Al8V7O28P (P1); DFT-HSE06; heat of formation: -2.77 eV/atom
intermetallic Co2GaAl (Fm-3m); r²SCAN+rVV10; heat of formation: -0.37 eV/atom